CH3CH2I(ads) → CH3CHI(ads) + H(ads) on Me-amd-precovered (2.5 nm⁻²) Rh(111), 1.57 nm² cell, Me-amd: N,N'-dimethylacetamidinate by harmonic transition-state theory on optB88-vdW//rev-vdW-DF2 (remark: the same calculation in rev-vdW-DF2 missed its lab check on clean surfaces' barriers; the barrier may be too high, as the path starts above the reactants' lowest state) → log10 of the forward rate constant in s⁻¹ at 200 °C -0.4, log10 of the forward rate constant in s⁻¹ at 300 °C 1.7, log10 of the forward rate constant in s⁻¹ at 400 °C 3.2, base-10 logarithm of the per-site reverse rate constant in s⁻¹ at 300 °C and unit coverages 7.9